Calculated properties

We ran r2SCAN+rVV10 on a single adatom of Ti on a one-layer-thick MoS2 sheet (remark: this method missed its lab check on metal adatoms; the adatom is metastable, as it's lower once it enters or rearranges the surface; functionals disagree on its spin) and found that its adatom adsorption energy, E_ads = E(slab+atom) − E(slab) − E(atom) is -2.413 eV. When the gas-phase reaction MoOCl4 + H2O → MoOCl3(OH) + HCl is calculated with transition-state theory on CCSD(T)//PBE0-D3(BJ) (remark: not checked against measurements; the barrier from the reactants' complex may be much higher), the log10 k_eff (s⁻¹) per molecule at 100 Pa co-reactant pressure and 200 °C is -0.3, the log10 k_eff (s⁻¹) per molecule at 100 Pa co-reactant pressure and 300 °C is 0.3 and the log10 k_eff (s⁻¹) per molecule at 100 Pa co-reactant pressure and 400 °C is 0.7. We ran r2SCAN+SOC + Boltzmann transport with a constant relaxation time on YAu intermetallic in Cmcm, orthorhombic (relaxed using the r2SCAN functional, a the shortest axis and b the longest) (remark: the same calculation in r2SCAN missed its lab check on Hall coefficients for a constant mean free path; the mean Hall coefficient's sign depends on the scattering that is assumed) and found that its ordinary low-field Hall coefficient RH for B ∥ a at 295 K (negative for electrons) is -6.78 ×10⁻¹⁰ m³/C, its ordinary Hall coefficient R0 at 295 K in a weak field parallel to b (negative for electron-like carriers) is 1.43 ×10⁻¹⁰ m³/C, its ordinary part of the weak-field Hall coefficient at 295 K for H//c (RH < 0 if electron-like) is 4.72 ×10⁻¹⁰ m³/C and its direction-averaged ordinary low-field Hall coefficient RH at 295 K (negative for electrons) is -0.211 ×10⁻¹⁰ m³/C. When a Zn atom (bonded to 5 O; 2.63 Å from the defect) at interstitial H (charge +1; as a hydroxyl; nearest metals Zn at 2.5 Å, Ga at 2.5 Å, In at 2.6 Å, Zn at 2.6 Å and In at 2.9 Å) in amorphous InGaZnO4 is calculated with HSE06 on r2SCAN geometries (remark: such values missed their lab check; a learned potential made the glass; includes a lasting rearrangement of the glass), the ⁶⁷Zn C_Q is 31.1 MHz. When the lithium barium silicide Li2BaSi in Pmmn, orthorhombic (relaxed using the r2SCAN functional, a the shortest axis and b the longest) is calculated with PBEsol, the G/A (ballistic) across (001) is 0.0477 ×10¹⁵ S/m², the G/A (ballistic) across (100) is 0.0769 ×10¹⁵ S/m², the G/A (ballistic) across (010) is 0.0484 ×10¹⁵ S/m², the G/A (ballistic) across (110) is 0.0716 ×10¹⁵ S/m², the G/A (ballistic) across (101) is 0.0719 ×10¹⁵ S/m² and the G/A (ballistic) across (011) is 0.0567 ×10¹⁵ S/m². We ran PBE0-D3(BJ) on gaseous GaH2(hmds) (hmds: bis(trimethylsilyl)amido) and found that its central-atom-to-ligand Ga-H distance is 1.546 Å, its central-atom-to-ligand Ga-N distance is 1.839 Å, its intrinsic atomic orbital charge on the central Ga is 0.60 e and its QTAIM charge on the central Ga is 1.32 e. We ran HSE06-D3(BJ)//r2SCAN+rVV10 on the ligand transfer F* + BCl3 → Cl* + BFCl2, which hands Cl to a top Zn atom (originally bonded to 4 F and 1 O) on F-terminated wurtzite ZnO(10-10) with 11.9 F/nm² (cell area 1.34 nm²) (remark: not checked against measurements; the surface is metastable, as it has a lower form) and found that its adsorption energy before reaction (negative if bound) is -1.10 eV, its energy of the separated products relative to the separated reactants is -1.19 eV, its ΔE from separated reactants to adsorbed products, prior to desorption is -1.56 eV and its energy to desorb the gaseous product is 0.38 eV. When the gas-phase dissociation TeCl(NHMe) → TeCl + NHMe is calculated with r2SCAN-D4//ωB97X-D3(BJ) (remark: not checked against measurements), the energy required to break the bond at T = 0 K is 2.02 eV. We ran HSE06-D3(BJ)//r2SCAN+rVV10 on the reaction O-H* + HfCl4 → O-HfCl3* + HCl on methylated amorphous SiO2 with 2.8 × 10¹⁴ Si-CH3/cm² and 1.4 × 10¹⁴ OH/cm² (SiOCH model) (supercell area of 1.45 nm²) (remark: r2SCAN+rVV10 missed its lab check on barriers; one patch of a glass that a learned potential made; the slab may have a lower form) and found that its Ea from the adsorbed state is 0.69 eV and its transition-state energy relative to the separated reactants is -0.39 eV. When oxygen interstitial defect in a-Ga-Zn-O, Ga/Zn = 2/1 (peroxide when q = 0, with d(O–Ga) = 2.04, 2.21 Å for one O, d(O–Zn) = 1.94 Å and d(O–Ga) = 2.03 Å for the other, εF at the CBM, O-rich limit (½O2 reference)) is calculated with HSE06 (remark: a learned potential made the glass; not checked against measurements, and a related check on crystals missed; a single hole may be bound too weakly; one site in one model), the formation energy in charge state -1 is -0.26 eV. We ran ωB97M-V//r2SCAN+rVV10 on the reaction Si-H* + SiMe3(NMe2) → Si-SiMe3* + HNMe2 (SiMe3(NMe2) = (dimethylamino)trimethylsilane) on silicon (100) surface, 2×1 dimer reconstruction, with one hydrogen atom on each dimer atom (supercell area of 1.18 nm²) (remark: r2SCAN+rVV10 missed its lab check on barriers) and found that its Ea from the adsorbed state is 1.31 eV and its transition-state energy relative to the separated reactants is 0.78 eV. We ran transition-state theory on r2SCAN+rVV10 on bis(ethylcyclopentadienyl)ruthenium adsorbed on a full inhibitor layer of chlorotrimethylsilane (bound by SiMe3Cl → SiC3H8Cl* + ½ H2; 1.9 per nm²), less one molecule per cell, on bare Ru(0001) surface (1.57 nm² supercell, gas pressure 10 Pa) (remark: not checked against measurements; the inhibitors move aside, over an unknown barrier; the reference layer relaxed to a lower form; with estimated vibrations) and found that its log10 of the fractional coverage of physisorbed or chemisorbed intact molecules in equilibrium with the gas at 250 °C, not counting reactions is 0.0. When a Ga atom (neighbours O at 1.79, 1.83, 1.92 and 1.93 Å; nearest metal Zn at 2.93 Å; 2.41 Å from the defect) at interstitial H (charge +1; as a hydroxyl; nearest metals Ga at 2.4 Å, Zn at 2.5 Å, Zn at 2.6 Å, Ga at 2.8 Å and Zn at 3.1 Å) in gallium zinc oxide (amorphous, 1 Ga per 2 Zn) is calculated with HSE06 on r2SCAN geometries (remark: such values missed their lab check; a learned potential made the glass), the nuclear quadrupole coupling constant C_Q of ⁷¹Ga is 22.5 MHz and the EFG asymmetry parameter η is 0.68. We ran a mean-field microkinetic model on r2SCAN+rVV10//rev-vdW-DF2 (worse than guessing on published processes) on IrSi thermal ALD (IrCp(CO)2 → SiH4) on IrSi(011) (Si-terminated, b < a < c) (doses: 10 Pa for 2 s then 100 Pa for 10 s, with 5 s purges) (remark: this model missed its lab check; growth from the precursor alone may be false; the precursor already loosens a ligand as it lands; the model has no sink for the precursor's carbon, so any that stays limits growth; no growth of IrSi, with solid C favoured; that may be false, as this functional puts deposition too far uphill; not yet steady) and found that its net Ir loading per cycle at T = 100 °C is 0.00 atoms/nm² and its net Si loading per cycle at T = 100 °C is 0.00 atoms/nm². We ran a mean-field microkinetic model on RPBE//rev-vdW-DF2 (worse than guessing on published processes) on thermal ALD of CuAl2 on Al-terminated θ-CuAl2(001) from Cu(dmap)2, then Al(C2H5)3 (doses: 10 Pa for 2 s then 100 Pa for 10 s, with 5 s purges, dmap: 1-dimethylamino-2-propoxide) (remark: this model missed its lab check; the precursor already loosens a ligand as it lands; the model has no sink for the precursor's carbon, so any that stays limits growth; saturation is unsure, as dense layers rebuild the surface; no growth of CuAl2, with solid C favoured; that may be false, as this functional puts deposition too far uphill) and found that its net Al loading per cycle at T = 300 °C is 0.00 atoms/nm², its net Cu loading per cycle at T = 300 °C is 0.00 atoms/nm², its net Al loading per cycle at T = 400 °C is 0.00 atoms/nm² and its net Cu loading per cycle at T = 400 °C is 0.00 atoms/nm². We ran r2SCAN ΔSCF on r2SCAN+rVV10 geometries on a surface Al atom (bonded to 6 Ni and 2 Al, and to N of the adsorbate; 0.3 Å above the adsorbate-free surface's top heavy atom) beside intact adsorbed NMe3 on pristine NiAl (110) facet (coverage = 1.08/nm2) (remark: its lab check passed, but had no case like this; its calibration, in a metal, may not carry over) and found that its Al 2p3/2 core-level binding energy relative to EF (calibrated against one experimental peak) is 72.71 eV.